Calculated properties

crystal, system, theory, remark, fraction of the band's vibrational character from the assigned motion [%]
a-SiO2 terminated by OH at an areal density of 4.1 nm⁻², "band of the wag of SiH2 bonded to I and O (one mode per cell) at the reacting site after the step O-H* + SiH2I2 → O-SiH2I* + HI, 1.5 nm² cell", r2SCAN+rVV10, "one small patch, and a learned potential made the glass; the product may have lower forms", 80
β-Si3N4(0001) with 6.0 NH2/nm² and 6.0 NH/nm², "band of the torsion of NH2 bonded to N (mixed with the skeletal bend at Mo bonded to four F and two N; one mode per cell) at the reacting site after the step N-MoF5* + N2H4 → N-MoF4(NHNH2)* + HF (earlier: MoF6 binds at N-H and loses F as HF; one surface proton had also moved), 1.5 nm² cell", r2SCAN+rVV10, "the product may have lower forms; less sure, as it couples to atoms that were held", 49
bare AlN(10-10), "band of the umbrella of CH3 bonded to N (mixed with the antisymmetric deformation of CH3 bonded to N; antisymmetric deformation of CH3 bonded to Si; the higher in wavenumber of 2 such; one mode per cell) at the reacting site after the step SiMe3(NMe2) → SiMe3* + NMe2*, 0.9 nm² cell", r2SCAN+rVV10, the product may have lower forms, 37
"hydroxylated monoclinic HfO2(-111), with 2.3 terminal OH and 2.3 bridging OH per nm²", "band of the torsion of OH bonded to Hf (one mode per cell) at the reacting site before the step O-H* + ZnEt2 → O-ZnEt* + C2H6, 1.3 nm² cell", r2SCAN+rVV10, -, 71
"amorphous Si2N2O slab bearing 1.7 NH2, 3.4 OH and 3.4 NH per square nanometer of surface", "band of the rock of NH2 bonded to Si (mixed with the bend of OH bonded to Si; the lower in wavenumber of 2 such; one mode per cell), 1.2 nm² cell", r2SCAN+rVV10, "one small patch, and a learned potential made the glass", 42
"H-saturated Si(100)-2×1 (two H per dimer, one on each Si)", "band of the Si-Si stretch of Si bonded to three C and Si (mixed with the motion of the slab's own bonds; one mode per cell) at the reacting site after the step Si-H* + SiMe3Cl → Si-SiMe3* + HCl, 1.2 nm² cell", r2SCAN+rVV10, "the product may have lower forms; less sure, as it couples to atoms that were held", 59
bare Cu(111) surface, "band of the wag of CH2 bonded to C and S (mixed with the rock of CH3 bonded to C; one mode per cell) at the reacting site after the step EtSH → SEt* + H* (EtSH dissociates at a bond to H), 0.9 nm² cell", r2SCAN+rVV10, the product may have lower forms, 75
"H-saturated Ge(100)-2×1 (two H per dimer, one on each Ge)", "band of the wag of CH2 bonded to C and N (mixed with the umbrella of CH3 bonded to C; 3 modes per cell) at the reacting site after the step Ge-H* + Hf(NEtMe)4 → Ge-Hf(NEtMe)3* + HNEtMe, 1.3 nm² cell", r2SCAN+rVV10, the product may have lower forms, 56
hydroxylated bixbyite-phase In2O3(111) with 3.4 × 10¹⁴ bridging OH per cm², "band of the rock of CH3 bonded to Si (mixed with the antisymmetric Si-C stretch of CH3 bonded to Si; the 2nd highest in wavenumber of 3 such; 2 modes per cell) at the reacting site after the step O-H* + SiMe3(NMe2) → O-SiMe3* + HNMe2, 1.8 nm² cell", r2SCAN+rVV10, noisy force constants; the product may have lower forms, 65
(0001)-oriented α-Al2O3 with a hydroxylated surface (15.3 bridging OH sites/nm²), "band of the rock of CH3 bonded to Si (mixed with the bend of OH bonded to two Al; the 2nd highest in wavenumber of 3 such; 2 modes per cell) at the reacting site after the step O-H* + SiMe3Cl → O-SiMe3* + HCl, 1.4 nm² cell", r2SCAN+rVV10, the product may have lower forms, 51
bare Ru(0001) surface, "band of the scissor of CH2 bonded to C and three Ru (one mode per cell) at the reacting site before the step Et* + H* → C2H6 (earlier: C2H6 dissociates at a bond to H), 1.0 nm² cell", r2SCAN+rVV10, -, 73
clean Si0.25Ge0.75(001)-2×1, "band of the wag of SiH2 bonded to two Si (mixed with the twist of SiH2 bonded to two Si; one mode per cell) at the reacting site after the step Si2H6(g) → Si2H5* + H* (at the two atoms of one dimer (bare Si and bare Si)), 2.5 nm² cell", r2SCAN+rVV10, the product may have lower forms, 48
"GaN(0001), with NH2 on three in four of the top Ga atoms and NH3 on the rest", "band of the torsion of NH3 bonded to Ga (one mode per cell), 1.0 nm² cell", r2SCAN+rVV10, the slab has an unscreened polarization field, 64
"TiN(111), with a full layer of NH in the places of the next N", "band of the antisymmetric Ti-N stretch of NH bonded to three Ti (mixed with the skeletal bend at NH bonded to three Ti; 6 modes per cell), 0.9 nm² cell", r2SCAN+rVV10, "an idealized termination; less sure, as it couples to atoms that were held", 52
bare Mo(110) surface, "band of the up-and-down vibration of H bonded to three Mo (mixed with the in-plane vibration of H bonded to three Mo; one mode per cell) at the reacting site before the step F* + H* → HF (earlier: HF dissociates at a bond to H), 1.1 nm² cell", r2SCAN+rVV10, -, 66